DFT results

tetragonal Sn2CdLu [P4/nmm] by DFT (PBEsol) → B0 69 GPa
In2Ge2O7 [C2/m], at 9 GPa by MACE-MPA-0+D3(BJ) (machine-learned potential) → B0 162 GPa
rhombohedral Cd4HgS2Te3 [R3m] by PET-OMAD-S (machine-learned potential) → B0 46 GPa
tetragonal MoCrV2 [P4/mmm] by DFT (r2SCAN) → B0 233 GPa
HoSb2O4Cl [P4/mmm] by SevenNet-0 (machine-learned potential) → B0 72 GPa
tetragonal Al9NiRu2Ta4 [P4mm] by DFT (PBEsol) → B0 165 GPa
PbSbNO2 [P4/mmm] by CHGNet 0.3.0 (machine-learned potential) → B0 163 GPa
monoclinic MoW2ZrSi4 [C2/m] by MACE-MPA-0 (machine-learned potential) (remark: doubtful: it relaxed to a cell whose proportions differ from the given one's by over 8%) → B0 177 GPa
tetragonal Ni6TaGe [P4/mmm] by PET-OMat-S (machine-learned potential) → B0 195 GPa
tetragonal Mo2W5Nb [P42/mmc] by PET-OMat-S (machine-learned potential) → B0 268 GPa
rhombohedral Zn3Mg2Se3Te2 [R3m] by SevenNet-0 (machine-learned potential) → B0 46 GPa
monoclinic SnAu6Sr2 [C2/m] by PET-OMat-S (machine-learned potential) → B0 64 GPa